Computed values

TiMo₂Al (No. 40) by WC (remark: doubtful: it includes the strain energy of another functional's geometry) → formation energy -0.3 eV atom⁻¹